Calculated properties

| Crystal | Space group | System | Functional | Remark | Electron effective mass m* [m₀] |
|---|---|---|---|---|---|
| Ag3Ga2AlSe6 | I-4 | - | PBEsol | - | 0.07 |
| Ag2Ga2SSe3 | C2 | - | WC | - | 0.08 |
| W2SeTe3 | Pmc21 | - | HSE06 | - | 0.47 |
| Mg2ZrTiO6 | R3 | - | SG4 | doubtful | 2.31 |
| Ba8As4SeS | F-43m | - | r²SCAN | - | 0.42 |
| Rb2Na2Cd2Te3Se | Pm | - | PBEsol | - | 0.18 |
| Ca2MgO3 | P-3m1 | - | r²SCAN | - | 0.69 |
| AlInGe2O7 | Imma | - | r²SCAN | - | 0.27 |
| ZnVO3 | Cmcm | - | HSE06 | doubtful | 1.72 |
| C3NH5Br | P-1 | isolated sheet, 2-layer | r²SCAN | - | 2.36 |
| NaAlPb2O6 | R3 | - | HSE06 | - | 0.27 |
| Cs2SiF6 | Fm-3m | - | LDA | - | 0.56 |
| rhombohedral CaUO4 | - | - | HSE06 | doubtful | 3.17 |
| W2S2SeTe | Cm | sheet, 1 layer | rev-vdW-DF2 | - | 0.45 |
| NaAg3ZrSe4 | P-43m | - | BLYP | - | 0.27 |
| Ca4MgTe5 | Immm | - | r²SCAN | doubtful | 0.37 |
| CsTlK2S2 | Pmn21 | - | SCAN | - | 0.72 |
| γ-H4NBr | P4/nmm | - | r²SCAN+D3(BJ) | - | 0.34 |
| HfTeSCl2 | Cm | - | rev-vdW-DF2 | - | 0.43 |
| Rb2K2Zn2SiGe | Amm2 | - | r²SCAN | - | 0.92 |
| Cd8TeSe4S3 | Cm | - | HSE06 | - | 0.13 |
| LaBiO3 | Pnma | - | r²SCAN | doubtful | 0.98 |
| Rb2NaRhCl6 | P-3m1 | - | r²SCAN | doubtful | 1.48 |
| La5InSc2O12 | P1 | - | PBEsol | - | 0.62 |